rVV10 run on SnTiS2Se2 (P3m1), +1% biaxial strain in the (0001) plane (remark: without LO-TO splitting) finished: top zone-centre optical mode = 313 cm^-1
SevenNet-l3i5 (machine-learned potential) run on GeBi₂Se₂Te₂ (Imm2) (remark: without LO-TO splitting) finished: top zone-centre optical mode = 165 cm^-1
PET-OMat-S (machine-learned potential) run on Cd₂Co₃Ni₃C₂ (P4̄m2) (remark: without LO-TO splitting) finished: top zone-centre optical mode = 630 cm^-1
PBEsol+D3 run on ordered Cd₀.₅Zn₀.₅Se (R3m), +3% equibiaxial strain in (0001) (remark: without LO-TO splitting) finished: top zone-centre optical mode = 224 cm^-1
SevenNet-0 (machine-learned potential) run on ordered Cd₀.₅Zn₀.₅S₀.₅Se₀.₅ (P3m1), +2.4% equibiaxial strain in (0001) (remark: without LO-TO splitting) finished: top zone-centre optical mode = 255 cm^-1
GFN1-xTB (tight binding) run on ordered In₀.₅Ga₀.₅N (P4̄m2), -3% equibiaxial strain in (001) (remark: without LO-TO splitting) finished: top zone-centre optical mode = 456 cm^-1
PBEsol run on NiCuAl (P3m1) (remark: without LO-TO splitting) finished: top zone-centre optical mode = 346 cm^-1
PET-OMat-S (machine-learned potential) run on cubic titanium(IV) carbide, P = 8 GPa (remark: without LO-TO splitting) finished: top zone-centre optical mode = 500 cm^-1